Relaxed structures from a DFT study of the gas-phase addition Nb((CH3)3CN)(N(CH3)2)3 + Si2H6 → Nb(SiH3NC(CH3)3)(N(CH3)2)3(SiH3)

They can include metastable forms and fragments. Learned potentials proposed many of the starting structures.

A free molecule (10 C, 33 H, 4 N, 1 Nb and 2 Si atoms, singlet), relaxed in ωB97X-D3(BJ):
50
pbc="F F F"
Nb -0.507 0.365 -0.203
C 1.899 -0.437 1.877
H 0.942 -0.345 2.407
H 2.145 0.534 1.418
H 2.679 -0.669 2.619
C 1.811 -1.542 0.819
C 1.428 -2.857 1.515
H 0.476 -2.74 2.053
H 2.202 -3.152 2.243
H 1.316 -3.673 0.786
C 3.178 -1.693 0.135
H 3.165 -2.508 -0.607
H 3.456 -0.763 -0.384
H 3.962 -1.931 0.871
N 0.793 -1.17 -0.184
Si 0.692 -1.987 -1.702
H 0.934 -3.449 -1.536
H -0.692 -1.845 -2.223
H 1.646 -1.5 -2.734
C 1.524 1.428 -1.841
H 1.825 1.407 -0.78
H 2.245 0.798 -2.396
H 1.637 2.474 -2.182
N 0.152 0.964 -2.014
C -0.258 1.063 -3.396
H -1.183 0.501 -3.576
H -0.432 2.114 -3.698
H 0.515 0.647 -4.068
C -0.404 3.374 0.018
H 0.559 3.909 0.132
H -0.599 3.22 -1.051
H -1.199 4.028 0.421
N -0.386 2.1 0.726
C -0.191 2.287 2.153
H -0.942 2.989 2.559
H -0.292 1.337 2.692
H 0.81 2.707 2.372
C -2.089 -1.902 1.097
H -1.32 -2.473 0.563
H -2.183 -2.317 2.118
H -3.059 -2.06 0.586
N -1.744 -0.488 1.152
C -2.768 0.228 1.901
H -2.622 1.313 1.834
H -2.731 -0.068 2.966
H -3.783 0.002 1.527
Si -2.765 0.426 -1.516
H -2.963 1.724 -2.236
H -2.889 -0.638 -2.56
H -3.988 0.269 -0.673

A free molecule (10 C, 33 H, 4 N, 1 Nb and 2 Si atoms, singlet), relaxed in ωB97X-D3(BJ):
50
pbc="F F F"
Nb 0.174 0.451 -0.431
C 0.083 -1.759 2.136
H 0.07 -2.446 2.997
H 0.289 -0.746 2.513
H 0.911 -2.053 1.476
C -1.245 -1.819 1.377
C -1.446 -3.248 0.851
H -2.394 -3.337 0.297
H -1.471 -3.972 1.681
H -0.626 -3.526 0.172
C -2.403 -1.451 2.316
H -2.451 -2.141 3.173
H -2.287 -0.426 2.699
H -3.369 -1.506 1.787
N -1.205 -0.88 0.245
Si -2.466 -0.588 -0.859
H -1.718 0.282 -1.839
H -3.641 0.171 -0.354
H -2.95 -1.771 -1.618
C 0.547 -1.94 -2.321
H 0.291 -1.652 -3.359
H 1.225 -2.813 -2.376
H -0.371 -2.256 -1.811
N 1.193 -0.85 -1.605
C 2.477 -0.555 -2.225
H 3.159 -1.42 -2.12
H 2.373 -0.348 -3.306
H 2.947 0.318 -1.755
C -1.133 3.464 -0.332
H -0.606 4.264 0.226
H -2.218 3.632 -0.19
H -0.911 3.592 -1.396
N -0.739 2.156 0.14
C -1.029 2.039 1.565
H -0.641 1.098 1.983
H -2.119 2.057 1.758
H -0.561 2.86 2.14
C 2.221 2.219 1.012
H 2.327 2.253 2.114
H 3.199 2.502 0.579
H 1.483 2.967 0.703
N 1.831 0.89 0.562
C 2.846 -0.084 0.935
H 2.925 -0.173 2.036
H 3.84 0.219 0.557
H 2.611 -1.071 0.52
Si 0.205 1.652 -2.757
H -0.966 2.494 -3.146
H 1.397 2.558 -2.854
H 0.339 0.694 -3.898
